We ran r²SCAN on the (101) surface of BaAs8 (P-1) and found that its specific surface energy is 0.4 J m⁻². We ran r²SCAN on a (001) slab of La<sub>2</sub>ZnO<sub>4</sub> (No. 64) and found that its specific surface energy is 1.0 J m⁻². We ran r²SCAN+rVV10 on the (001) surface of TlScO2 (Pmmn) and found that its specific surface energy is 0.2 J m⁻². We ran r²SCAN on a (100) slab of orthorhombic SrCeO<sub>3</sub> and found that its specific surface energy is 1.0 J m⁻². We ran r²SCAN on a (001) slab of Co<sub>2</sub>FeO<sub>4</sub> (No. 74) and found that its specific surface energy is 1.5 J m⁻². When a (331) slab of Sc<sub>2</sub>Ni (No. 227) (no spin) is calculated with r²SCAN+rVV10, the specific surface energy is 1.7 J m⁻². We ran r²SCAN on a (112) slab of V<sub>3</sub>B<sub>4</sub> (No. 71) and found that its specific surface energy is 3.0 J m⁻². When a (11-20) slab of 4H-BaSrMn<sub>2</sub>O<sub>6</sub> is calculated with r²SCAN+U, the specific surface energy is 1.2 J m⁻². We ran r²SCAN+rVV10 on a (210) slab of Mg<sub>3</sub>ZnSe<sub>4</sub> (No. 215) and found that its specific surface energy is 0.8 J m⁻². When a (001) slab of SrLuCuSe<sub>3</sub> (No. 63) is calculated with r²SCAN, the specific surface energy is 0.6 J m⁻². We ran r²SCAN on a (103) slab of Y<sub>5</sub>Cu<sub>2</sub>Bi (No. 140) and found that its specific surface energy is 1.1 J m⁻². We ran r²SCAN on the (20-21) surface of Hf3InC2 (P63/mmc) and found that its specific surface energy is 2.1 J m⁻². When the (110) surface of Ba2OTe (P4/nmm) is calculated with r²SCAN, the specific surface energy is 0.3 J m⁻². When the (310) surface of TbMn4Si2 (P42/mnm) is calculated with r²SCAN, the specific surface energy is 1.8 J m⁻². We ran r²SCAN+rVV10 on the (100) surface of HgZnTe2 (I-42d) and found that its specific surface energy is 0.4 J m⁻². When a (111) slab of Sr<sub>2</sub>AuSb (No. 225) is calculated with r²SCAN+rVV10 (remark: may be polar), the specific surface energy is 0.7 J m⁻². We ran r²SCAN on a (20-1) slab of LaMg<sub>4</sub>O(BO<sub>3</sub>)<sub>3</sub> (No. 8) and found that its specific surface energy is 0.6 J m⁻². When the (210) surface of Heusler Fe2TiSn (Fm-3m) is calculated with r²SCAN, the specific surface energy is 2.0 J m⁻². We ran r²SCAN on a (102) slab of Nb<sub>5</sub>SiB<sub>2</sub> T2 phase and found that its specific surface energy is 2.8 J m⁻². When a (110) slab of InAl<sub>3</sub>P<sub>4</sub> (No. 215) is calculated with r²SCAN, the specific surface energy is 0.9 J m⁻². When a (001) slab of SrMnPF (No. 129) is calculated with r²SCAN (remark: may be polar), the specific surface energy is 1.1 J m⁻². When a (103) slab of CaPdAlSi<sub>2</sub> (No. 119) is calculated with r²SCAN, the specific surface energy is 1.1 J m⁻². When the (10-1) surface of ZnTi5N6 (C2/m) is calculated with r²SCAN, the specific surface energy is 1.3 J m⁻². When a (114) slab of defect chalcopyrite HgAl<sub>2</sub>S<sub>4</sub> is calculated with r²SCAN, the specific surface energy is 0.6 J m⁻². When a (221) slab of Sr<sub>6</sub>Bi<sub>3</sub>O (No. 36) is calculated with r²SCAN+rVV10, the specific surface energy is 0.5 J m⁻². We ran r²SCAN on a (210) slab of PbBi<sub>2</sub>O<sub>6</sub> (No. 136) and found that its specific surface energy is 0.7 J m⁻². We ran r²SCAN+rVV10 on a (103) slab of Sr<sub>2</sub>Cu<sub>2</sub>ZnO<sub>2</sub>S<sub>2</sub> (No. 139) and found that its specific surface energy is 0.9 J m⁻². We ran r²SCAN on a (102) slab of Mg<sub>3</sub>ZnTe<sub>4</sub> (No. 121) and found that its specific surface energy is 0.4 J m⁻². When a (001) slab of Sc<sub>6</sub>Se<sub>2</sub>S (No. 14) is calculated with r²SCAN, the specific surface energy is 1.1 J m⁻². We ran r²SCAN+rVV10 on the (100) surface of Li2MgBr4 (Cmmm) and found that its specific surface energy is 0.3 J m⁻². When a (411) slab of Y<sub>12</sub>Pd<sub>6</sub>Al (No. 204) is calculated with r²SCAN, the specific surface energy is 1.2 J m⁻². When a (11-26) slab of ThZr<sub>2</sub>Co<sub>9</sub> (No. 166) is calculated with r²SCAN, the specific surface energy is 2.1 J m⁻².